{"compound": "In4P3Sb", "space_group": "I-42m", "method": "PBE+D3(BJ)", "shear modulus (Hill average) [GPa]": 27.31, "Young's modulus (Hill average) [GPa]": 70.76, "elastic constant C11 [GPa]": 81.69, "elastic constant C12 [GPa]": 45.64, "elastic constant C13 [GPa]": 45.76, "elastic constant C33 [GPa]": 80.89}
{"compound": "Ti2PtNiSi2", "space_group": "Pmn21", "method": "PET-OMat-S (machine-learned potential)", "shear modulus (Hill average) [GPa]": 88.60, "Young's modulus (Hill average) [GPa]": 227.7, "Poisson's ratio (Hill average)": 0.285, "longitudinal speed of sound in a polycrystal [km/s]": 6.091, "transverse speed of sound in a polycrystal [km/s]": 3.340, "elastic Debye temperature [K]": 458.5}
{"compound": "Ta3WMo2", "space_group": "Amm2", "method": "SevenNet-0 (machine-learned potential)", "shear modulus (Hill average) [GPa]": 34.67, "Young's modulus (Hill average) [GPa]": 99.04, "highest zone-centre vibration of the computed cell [cm⁻¹]": 176.1, "energy of mixing from W2Mo and Ta2Mo in the Fmmm structure [meV/atom]": -76.89, "Poisson's ratio (Hill average)": 0.428, "longitudinal speed of sound in a polycrystal [km/s]": 4.304}
{"compound": "Sc2AlGaO6", "space_group": "R3", "method": "SevenNet-0 (machine-learned potential)", "shear modulus (Hill average) [GPa]": 79.74, "Young's modulus (Hill average) [GPa]": 208.1, "highest zone-centre vibration of the computed cell [cm⁻¹]": 655.9, "energy of mixing from ScAlO3 and ScGaO3 in the R3c structure [meV/atom]": 2.971}
{"compound": "BeCd2SSe2", "space_group": "Imm2", "method": "DFT-PBE", "shear modulus (Hill average) [GPa]": 23.03, "Young's modulus (Hill average) [GPa]": 60.69, "Poisson's ratio (Hill average)": 0.318, "longitudinal speed of sound in a polycrystal [km/s]": 4.169, "transverse speed of sound in a polycrystal [km/s]": 2.154}
{"compound": "Mg2Zn3CdO6", "space_group": "Cm", "method": "SevenNet-l3i5 (machine-learned potential)", "shear modulus (Hill average) [GPa]": 36.73, "Young's modulus (Hill average) [GPa]": 99.72, "highest zone-centre vibration of the computed cell [cm⁻¹]": 549.8, "energy of mixing from MgZn2O3 and MgCd2O3 in the Cm structure [meV/atom]": 7.780}
{"compound": "Ga3Sc2AlP5N", "space_group": "P31m", "method": "MACE-MPA-0 (machine-learned potential)", "shear modulus (Hill average) [GPa]": 14.72, "Young's modulus (Hill average) [GPa]": 41.13, "elastic constant C11 [GPa]": 82.72, "elastic constant C12 [GPa]": 56.42, "elastic constant C13 [GPa]": 60.95, "elastic constant C33 [GPa]": 79.75}
{"compound": "InScTe3", "space_group": "Cm", "method": "SevenNet-l3i5+D3(BJ) (machine-learned potential)", "shear modulus (Hill average) [GPa]": 9.10, "Young's modulus (Hill average) [GPa]": 25.08}
{"compound": "Pd3PtHg2Te6", "space_group": "C2/m", "method": "PET-OMat-S (machine-learned potential)", "shear modulus (Hill average) [GPa]": 17.27, "Young's modulus (Hill average) [GPa]": 46.31, "highest zone-centre vibration of the computed cell [cm⁻¹]": 199.7, "energy of mixing from Pt2HgTe3 and Pd2HgTe3 in the P-3m1 structure [meV/atom]": 0.434, "Poisson's ratio (Hill average)": 0.341, "longitudinal speed of sound in a polycrystal [km/s]": 2.801}
{"compound": "ZrTiSi2", "space_group": "Pmc21", "method": "PET-MAD-S 1.6 (machine-learned potential)", "shear modulus (Hill average) [GPa]": 91.26, "Young's modulus (Hill average) [GPa]": 223.0}
{"compound": "Cu3AgBr4", "space_group": "P-43m", "method": "PET-MAD-S 1.6+D3(BJ) (machine-learned potential)", "shear modulus (Hill average) [GPa]": 5.17, "Young's modulus (Hill average) [GPa]": 15.00, "highest zone-centre vibration of the computed cell [cm⁻¹]": 177.6, "energy of mixing from AgBr and CuBr in the F-43m structure [meV/atom]": 7.555, "Poisson's ratio (Hill average)": 0.449, "longitudinal speed of sound in a polycrystal [km/s]": 3.222}
{"compound": "K6MnCl8", "space_group": "Fm-3m", "method": "DFT-PBEsol", "shear modulus (Hill average) [GPa]": 9.73, "Young's modulus (Hill average) [GPa]": 24.70, "elastic constant C11 [GPa]": 37.59, "elastic constant C12 [GPa]": 7.91, "elastic constant C44 [GPa]": 7.29, "highest zone-centre vibration of the computed cell [cm⁻¹]": 200.8}